Li2AgZnF8 in Cmmm
functional: r2SCAN
reflectivity at 450 nm: 11 %
reflectivity at 550 nm: 15 %
reflectivity at 633 nm: 16 %
reflectivity at 650 nm: 16 %